Simulation summary

When rs-ZnO with 4.17% Al and 2.08% charge-compensating vacancies on the cation sites (stress-free, one quasi-random Zn45Al2O48 cell) is calculated with HSE06 on r²SCAN+rVV10 geometries (remark: the same calculation in r2SCAN+rVV10 missed its lab check), the relative energy (wurtzite phase = 0) is 230.5 meV per formula unit.